According to LAK, Ga$_{2}$Al$_{2}$AsBi$_{3}$ (space group P3m1) (on the lattice of Ga2Al2AsSb3) has a calculated band gap of 0.00 eV.
According to rVV10, WHfV$_{2}$S$_{8}$ (space group Pmm2) (on the lattice of V2TiWS8) has a magnetic moment of 0.12 μB per atom.